When Hf4WSe5Te5 (P3m1, No. 156) is calculated with LAK, the calculated band-gap energy is 0.00 eV.

When TiSi (Cmmm, No. 65) (uniaxial strain ∥ [001]: +1.5%, transverse dimensions constant) is calculated with SG4 (remark: without LO-TO splitting), the highest phonon wavenumber at q = 0 (without LO–TO splitting) is 352 cm^-1.